Task: estimate the harmonic transition-state theory on rev-vdW-DF2 result for the reaction Ta((CH3)3CN)(N(CH3)2)3(NH3)* → Ta((CH3)3CN)(N(CH3)2)3* + NH3* on N-terminated ε-TaN(10-11) (remark: this method missed its lab check on barriers; a pose with a barely broken bond is lower).
Answer: log10(k<sub>f</sub>/s⁻¹) at 200 °C 10.4, log10(k<sub>f</sub>/s⁻¹) at 300 °C 11.0 and log10(k<sub>f</sub>/s⁻¹) at 400 °C 11.4

Q: What does DFT (r2SCAN) give for C on Si's site with added H near the interface of SiO2 on the polar faces of 4H-SiC (6.4 Å into the 4H-SiC from interface 2, the C face, (000-1), of 4H-SiC against SiO2) (remark: one site in one model; the passivant doesn't stay bonded at the defect; the same calculation in HSE06 missed its lab check)?
A: The ε(+1/0) − E<sub>VBM</sub>, 4H-SiC is 1.13 eV and the ε(0/-1) − E<sub>VBM</sub>, 4H-SiC is 2.27 eV.

Q: What does HSE06 ΔSCF on r²SCAN+rVV10 geometries give for a C atom (bonded to 3 H and N; one of 2 alike) of intact adsorbed HNMe2 on clean monoclinic HfO<sub>2</sub>(001) surface (adsorbed at an areal density of 0.95/nm²) (remark: its lab check passed, but had no case like this; the surface is metastable, as it has a lower form)?
A: The C 1s core-level binding energy (CLBE, from the surface's pre-adsorption vacuum level, aligned to one measured peak) is 291.59 eV.

Task: estimate the LAK on r²SCAN geometries result for an In atom (neighbours O at 1.99, 2.03, 2.10 and 2.12 Å; nearest metal Zn at 2.88 Å; 2.44 Å from the defect) at an O vacancy (charge +2; the missing O was bonded to 2 In and 2 Zn; nearest metals In at 2.4 Å, In at 2.7 Å, Zn at 2.7 Å, Zn at 2.7 Å and Zn at 2.7 Å) in amorphous oxide of In and Zn in the atomic ratio 1:1 (remark: such values missed their lab check, which had only other elements; a learned potential made the glass).
Answer: ¹¹⁵In nuclear quadrupole coupling constant (C_Q) -368 MHz and quadrupole asymmetry parameter η 0.44

Task: estimate the rev-vdW-DF2 result for the band of the umbrella of CH3 bonded to N (2 modes per cell) at the reacting site after the step N-Hf(NH2)(NMe2)2* + NH3 → N-Hf(NH2)2(NMe2)* + HNMe2 (earlier: Hf(NMe2)4 binds at N-H and loses NMe2 as HNMe2, then NH3 replaces the grafted group's NMe2 with NH2, releasing HNMe2) on β-Si3N4(0001) with 6.0 NH2 and 6.0 NH per nm² (1.5 nm² cell) (remark: such values missed their lab check in r2SCAN+rVV10; the product may have lower forms).
Answer: harmonic vibrational frequency (intensity-weighted average) 1407 cm-1

Q: What does DD-RSH-CAM give for interstitial Au in HfZrO4 (space group P21) (an ordered alloy) (remark: a lower state may be missing; spin-orbit coupling matters here, and is left out; the carriers may be the host's own; less sure for a partly filled d or f shell; this method missed its lab check)?
A: The (1-/1+) thermodynamic transition level above the valence band edge is 4.10 eV and the (1-/1+) thermodynamic transition level below the conduction band edge is 2.62 eV.

Task: estimate the r²SCAN+rVV10 result for the etch step (*Ge)(*Si)(*SiH)GeF + HF(g) → (*Ge)(*Si)GeF2 + *SiH2 (HF breaking the Ge-Si dimer bond) on Si<sub>0.5</sub>Ge<sub>0.5</sub>(100)-(2×1):H (one H per dimer atom) (initial Ge coordination: F 1.77, Si 2.40, Si 2.46, Ge 2.44 Å, 2.46 Å bond broken, cell area 1.22 nm²) (remark: not checked against measurements; one random arrangement of the alloy).
Answer: reactant adsorption energy (negative if bound) -0.57 eV and energy of the product state with respect to the non-interacting reactants -0.80 eV

Task: estimate the TASK on r²SCAN geometries result for Pmc21 MgZnO<sub>2</sub> doped with 2.6×10^21 cm^-3 F on O sites (6.25% substitution) (ordered alloy, periodic array of neutral dopants, site beside 2 Mg and 2 Zn, at the undoped r2SCAN lattice, site symmetry m, no spin-orbit coupling) (remark: not checked against measurements; another form is close in energy, and other methods may prefer it).
Answer: E<sub>F</sub> relative to the CB edge (undoped host, equal number of excess electrons, jellium countercharge) 1.511 eV

Q: What does hybrid DFT (HSE06) give for a substitutional magnesium impurity at the aluminum site complexed with a copper interstitial defect in alpha-Al<sub>2</sub>O<sub>3</sub> (space group R-3c, no. 167) (charge +1, spin 1/2, about C1 symmetry, nucleus: Cu with 6 O at 1.94 to 2.09 Å, 1 Mg at 2.20 Å and 1 Al at 2.26 Å, part of the defect and with the most spin) (remark: transition-metal guests' couplings missed their lab check; much of the isotropic part may be the PAW potential's error; the orbital term is left out, and may be large)?
A: The ⁶³Cu isotropic hyperfine constant is -288 MHz.

Task: estimate the B3LYP-D4/C-PCM result for the aqueous cleavage of the Ge-O bond of Ge(OH)3-OGe(OH)3 (a cluster model of GeO2) by HF (2 further explicit waters, etchant at 1 mol/L, associative path) (remark: this method missed its lab check).
Answer: Gibbs free energy increase at 25 °C between the two points that define the ωB97M-V barrier 34.8 kJ/mol

Task: estimate the RPBE result for the hcp Ru(0001) / hcp Ru(0001) interface with 3.5 H atoms per nm² inserted (sequence from the lowest layer up, close-packed atomic rows parallel to each other) (remark: the same calculation in r2SCAN missed its lab check; an idealized interface).
Answer: lowest work of separation over all cuts 4.31 J/m²

Q: What does LDA + Kubo-Greenwood on PBEsol geometries give for amorphous Ni<sub>45</sub>Al<sub>30</sub>N<sub>25</sub> (a-Ni<sub>45</sub>Al<sub>30</sub>N<sub>25</sub>) (melt-quench structure, initially aligned spins, no thermal disorder) (remark: the same calculation in PBEsol missed its lab check on glasses; the true value may be far higher, owing to localization; its elements have begun to separate, so it may depend on the cell's size; a learned potential made the glass)?
A: The channel-resolved ρ<sub>0</sub>, spin parallel to the initial moments is 560 μΩ cm and the channel-resolved ρ<sub>0</sub>, spin antiparallel to the initial moments is 560 μΩ cm.

Q: What does DFT (r2SCAN) give for an O atom (bonded to 1 In and 2 Ga; 3.02 Å from the defect) at an O vacancy (charge 0; the missing O was bonded to 2 Ga and 1 Zn; nearest metals Ga at 1.5 Å, Ga at 1.7 Å, Zn at 2.0 Å, Zn at 3.5 Å and Ga at 3.6 Å) in amorphous In-Ga-Zn oxide (In:Ga:Zn = 1:1:2) (remark: such values missed their lab check; a learned potential made the glass)?
A: The ¹⁷O quadrupole coupling constant (C_Q) is 5.16 MHz and the quadrupole asymmetry parameter η is 0.47.

Task: estimate the HSE06 ΔSCF on r²SCAN+rVV10 geometries result for a C atom (bonded to 3 H and C) of intact adsorbed BuSH on clean Ge(100)-p(2×2) with buckled dimers (adsorbed at an areal density of 0.78/nm²) (remark: not checked against measurements).
Answer: core-level C 1s binding-energy shift (relative to C bonded to 3 H and C in gaseous BuSH) -1.03 eV

Q: What does HSE06-D3(BJ)//r²SCAN+rVV10 give for the etch step *Ga + *OH + HCl(g) → *Ga-Cl + H2O(g) (HCl turning OH into H2O; once the site has reacted with 1 HCl) on clean β-Ga<sub>2</sub>O<sub>3</sub>(010) surface (simulation box with 1.37 nm² in-plane area) (remark: not checked against measurements; includes a rearrangement after desorption; the surface is metastable, as it has a lower form)?
A: The desorption energy E<sub>des</sub> of the volatile product is 1.32 eV.

Q: What does LAK on r²SCAN geometries give for a Zn atom (bonded to 5 O; to 4 O without the defect; 2.45 Å from the defect) at interstitial H (charge -1; as a hydroxyl; nearest metals Zn at 2.4 Å, Zn at 2.4 Å, Ga at 2.6 Å, In at 2.7 Å and Ga at 3.0 Å) in amorphous In-Ga-Zn oxide (In:Ga:Zn = 1:3:6) (remark: such values missed their lab check; a learned potential made the glass; metals trap two of the electrons, and in HSE06 such forms are almost never as stable as charge +1; includes a lasting rearrangement of the glass)?
A: The ⁶⁷Zn NQCC (C_Q) is 23.7 MHz.